monoclinic Sn$_{3}$Ge$_{2}$Si (Cm, no. 8) (uniaxially strained by -1.2% along [100]) was studied in DFT (PBEsol), where its near-Fermi-level density of states (DOS, window half-width ≈ 0.2 eV) equals 0.070 states/eV per atom, its ΔE vs. the undeformed cell equals 1.282 meV atom⁻¹ and its σ (uniaxial, tension positive) equals -1.174 GPa.

Within HSE06 hybrid DFT, orthorhombic magnesium cadmium sulfide (Mg$_{5}$Cd$_{3}$S$_{8}$) (Cmm2, no. 35) is found to have a theoretical E$_{gap}$ of 3.5 eV.

Within MACE-MPA-0 (machine-learned potential), rhombohedral Mn-Fe-Cd-Pb compound Mn$_{2}$Fe$_{4}$CdPb (R$\bar{3}$m, no. 166) is found to have a G$_{VRH}$ of 26.39 GPa, a polycrystalline Young's modulus (Hill) of 73.30 GPa, a single-crystal elastic constant C11 of 183.6 GPa, a single-crystal elastic constant C12 of 84.68 GPa, a single-crystal elastic constant C13 of 60.49 GPa and a single-crystal elastic constant C33 of 209.2 GPa.

Within DFT (PBE), trigonal lithium iron sulfide (LiFeS$_{2}$) (P$\bar{3}$m1, no. 164) is found to have a near-Fermi-level density of states (DOS, window half-width ≈ 0.2 eV) of 0.838 states/eV per atom, an avg. Fermi velocity v$_{F}$ of 1.292 10⁵ m/s, a spin polarization near the Fermi level of -95.02 % and a largest local magnetic moment (spin contribution) of 0.891 μ_B.

orthorhombic niobium vanadium oxide (NbV$_{3}$O$_{8}$) (Cmmm, no. 65) was studied in DFT-LDA (remark: doubtful: it includes the strain energy of another functional's geometry), where its formation energy equals -2.8 eV atom⁻¹.

When unstrained Hg (solid) is measured, the band gap is 0 eV (a metal, no gap). hexagonal Hg (P6/mmm, no. 191) (+1.6% [0001] uniaxial strain, lateral dimensions fixed) was studied in WC, where its theoretical E$_{gap}$ equals 0.0 eV.

Within PET-MAD-S 1.6+D3(BJ) (machine-learned potential), YPtBi (F-43m) (+1% uniaxial strain along [111]) is found to have a ΔE vs. the undeformed cell of 0.735 meV atom⁻¹ and a σ (uniaxial, tension positive) of 0.958 GPa.

Within DFT (PBEsol), cubic magnesium chromium oxide (MgCr$_{4}$O$_{8}$) (F$\bar{4}$3m, no. 216) (FM ordering) is found to have a net magnetic moment μ of 0.8 μ_B/atom.